DFT results

* sapphire (Al2O3), O vacancy adjacent to F at the O position, q = -1: r²SCAN (remark: such values missed their lab check) initial-state O 1s binding-energy shift from the perfect crystal (one atom 3.5 Å from the defect's centre) -0.22 eV, initial-state O 1s binding-energy shift from the perfect crystal (one atom 3.7 Å from the defect's centre, the lower in value of 2 sorts there) -0.60 eV, initial-state O 1s binding-energy shift from the perfect crystal (one atom 3.7 Å from the defect's centre, the higher in value of 2 sorts there) -0.37 eV, initial-state O 1s binding-energy shift from the perfect crystal (one atom 4.2 Å from the defect's centre) -0.51 eV, initial-state O 1s binding-energy shift from the perfect crystal (one atom 4.3 Å from the defect's centre) -0.68 eV
* HfZrO4 (Pc), F on O's site next to a vacancy of Hf, polar orthorhombic phase, Hf and Zr in alternate (001) planes, charge -3, on the O site with 2 Hf at 2.04 to 2.13 Å and 1 Zr at 2.17 Å: r²SCAN (remark: such values missed their lab check) initial-state O 1s binding-energy shift from the perfect crystal (one atom 3.7 Å from the defect's centre) -0.40 eV
* GaInO4Zn (P2/m), Sn at the In position adjacent to Mg at the Zn position, row-ordered Ga/Zn, charge state +1, at the In site coordinated by 6 O (2.17–2.23 Å): r²SCAN (remark: such values missed their lab check) initial-state O 1s binding-energy shift from the perfect crystal (one atom 1.0 Å from the defect's centre) 0.50 eV, initial-state O 1s binding-energy shift from the perfect crystal (one atom 2.1 Å from the defect's centre) 0.01 eV, initial-state O 1s binding-energy shift from the perfect crystal (one atom 2.5 Å from the defect's centre, the lower in value of 2 sorts there) 0.61 eV, initial-state O 1s binding-energy shift from the perfect crystal (one atom 2.5 Å from the defect's centre, the higher in value of 2 sorts there) 0.68 eV, initial-state O 1s binding-energy shift from the perfect crystal (one atom 3.0 Å from the defect's centre) 0.68 eV, initial-state O 1s binding-energy shift from the perfect crystal (mean over 2 atoms 3.1 Å from the defect's centre, the lower in value of 2 sorts there) -0.02 eV
* monoclinic O2Zr, O vacancy adjacent to C at the O position, q = 0, 3-fold and 4-fold coordinated O sites, host O–Zr bond lengths 2.05–2.16 Å and 2.15–2.27 Å, respectively: r²SCAN (remark: such values missed their lab check) initial-state O 1s binding-energy shift from the perfect crystal (one atom 2.7 Å from the defect's centre) -0.18 eV, initial-state O 1s binding-energy shift from the perfect crystal (one atom 2.8 Å from the defect's centre) -0.06 eV, initial-state O 1s binding-energy shift from the perfect crystal (one atom 2.9 Å from the defect's centre, the lower in value of 2 sorts there) -0.14 eV, initial-state O 1s binding-energy shift from the perfect crystal (mean over 2 atoms 2.9 Å from the defect's centre, the higher in value of 2 sorts there) 0.17 eV, initial-state O 1s binding-energy shift from the perfect crystal (one atom 3.1 Å from the defect's centre, the lower in value of 2 sorts there) -0.08 eV, initial-state O 1s binding-energy shift from the perfect crystal (one atom 3.1 Å from the defect's centre, the higher in value of 2 sorts there) 0.07 eV
* monoclinic HfO2 (P21/c), Sn on Hf's site next to interstitial O, charge -2: r²SCAN (remark: such values missed their lab check) initial-state O 1s binding-energy shift from the perfect crystal (one atom 1.6 Å from the defect's centre, the lower in value of 2 sorts there) -1.30 eV, initial-state O 1s binding-energy shift from the perfect crystal (one atom 1.6 Å from the defect's centre, the higher in value of 2 sorts there) -0.79 eV, initial-state O 1s binding-energy shift from the perfect crystal (one atom 2.0 Å from the defect's centre) -0.21 eV, initial-state O 1s binding-energy shift from the perfect crystal (one atom 2.1 Å from the defect's centre) -0.36 eV, initial-state O 1s binding-energy shift from the perfect crystal (one atom 2.2 Å from the defect's centre) -0.13 eV, initial-state O 1s binding-energy shift from the perfect crystal (one atom 2.8 Å from the defect's centre) -0.59 eV
* α-quartz O2Si (P3_221), Zr at the Si position adjacent to B at the Si position, q = -1: r²SCAN (remark: such values missed their lab check) initial-state O 1s binding-energy shift from the perfect crystal (one atom 3.2 Å from the defect's centre) -1.29 eV, initial-state Si 2p binding-energy shift from the perfect crystal (one atom 3.2 Å from the defect's centre) -1.10 eV, initial-state Si 2p binding-energy shift from the perfect crystal (one atom 3.5 Å from the defect's centre) -1.12 eV, initial-state Si 2p binding-energy shift from the perfect crystal (one atom 3.7 Å from the defect's centre) -1.04 eV, initial-state Si 2p binding-energy shift from the perfect crystal (one atom 3.8 Å from the defect's centre) -1.22 eV, initial-state Si 2p binding-energy shift from the perfect crystal (one atom 4.1 Å from the defect's centre) -0.96 eV
* zincite (OZn), O vacancy adjacent to N at the O position, q = +1: r²SCAN (remark: such values missed their lab check) initial-state O 1s binding-energy shift from the perfect crystal (mean over 2 atoms 3.6 Å from the defect's centre) 0.67 eV, initial-state O 1s binding-energy shift from the perfect crystal (one atom 4.0 Å from the defect's centre) 0.11 eV, initial-state O 1s binding-energy shift from the perfect crystal (mean over 2 atoms 4.3 Å from the defect's centre) 0.67 eV, initial-state O 1s binding-energy shift from the perfect crystal (mean over 2 atoms 4.6 Å from the defect's centre) 0.62 eV
* beta-Ga2O3, N at the O position adjacent to N at the O position, charge state +2, at the O site coordinated by 3 Ga at 1.84–1.94 Å: r²SCAN (remark: such values missed their lab check) initial-state O 1s binding-energy shift from the perfect crystal (mean over 2 atoms 2.7 Å from the defect's centre, the lower in value of 2 sorts there) 0.58 eV, initial-state O 1s binding-energy shift from the perfect crystal (mean over 2 atoms 2.7 Å from the defect's centre, the higher in value of 2 sorts there) 0.71 eV, initial-state O 1s binding-energy shift from the perfect crystal (mean over 2 atoms 3.2 Å from the defect's centre) 0.71 eV, initial-state O 1s binding-energy shift from the perfect crystal (mean over 2 atoms 3.6 Å from the defect's centre) 1.00 eV
* bixbyite In2O3 (Ia-3), W on In's site next to a vacancy of In, charge 0, on the In site with 6 O at 2.18 Å and the In site with 6 O at 2.13 to 2.23 Å: r²SCAN (remark: such values missed their lab check) initial-state O 1s binding-energy shift from the perfect crystal (one atom 3.1 Å from the defect's centre) -0.82 eV, initial-state O 1s binding-energy shift from the perfect crystal (one atom 3.5 Å from the defect's centre) 0.74 eV, initial-state O 1s binding-energy shift from the perfect crystal (mean over 2 atoms 3.9 Å from the defect's centre) -1.12 eV
* hexagonal La2O3 (P-3m1), F on O's site next to a vacancy of La, charge -2, on the O site with 4 La at 2.37 to 2.45 Å: r²SCAN (remark: such values missed their lab check) initial-state O 1s binding-energy shift from the perfect crystal (one atom 2.9 Å from the defect's centre) -0.46 eV, initial-state O 1s binding-energy shift from the perfect crystal (one atom 3.0 Å from the defect's centre) -0.46 eV, initial-state O 1s binding-energy shift from the perfect crystal (mean over 2 atoms 3.1 Å from the defect's centre) -0.56 eV, initial-state O 1s binding-energy shift from the perfect crystal (one atom 3.2 Å from the defect's centre) -0.48 eV, initial-state O 1s binding-energy shift from the perfect crystal (mean over 2 atoms 3.6 Å from the defect's centre) -0.15 eV, initial-state O 1s binding-energy shift from the perfect crystal (one atom 3.8 Å from the defect's centre) -0.11 eV
* rhombohedral AlLaO3 (R-3c), O vacancy adjacent to a La vacancy, q = -1: r²SCAN (remark: such values missed their lab check) initial-state O 1s binding-energy shift from the perfect crystal (mean over 2 atoms 2.4 Å from the defect's centre) -0.08 eV, initial-state O 1s binding-energy shift from the perfect crystal (mean over 2 atoms 2.5 Å from the defect's centre) -0.06 eV, initial-state O 1s binding-energy shift from the perfect crystal (mean over 2 atoms 3.0 Å from the defect's centre) -0.33 eV, initial-state O 1s binding-energy shift from the perfect crystal (mean over 4 atoms 3.4 Å from the defect's centre) 0.14 eV, initial-state O 1s binding-energy shift from the perfect crystal (mean over 2 atoms 3.5 Å from the defect's centre) -0.43 eV, initial-state O 1s binding-energy shift from the perfect crystal (mean over 2 atoms 3.6 Å from the defect's centre) -0.41 eV
* α-OSn (P4/nmm), H interstitial adjacent to a H interstitial, q = 0: r²SCAN (remark: such values missed their lab check) initial-state O 1s binding-energy shift from the perfect crystal (mean over 4 atoms 2.5 Å from the defect's centre) -0.07 eV, initial-state O 1s binding-energy shift from the perfect crystal (mean over 4 atoms 4.2 Å from the defect's centre) -0.03 eV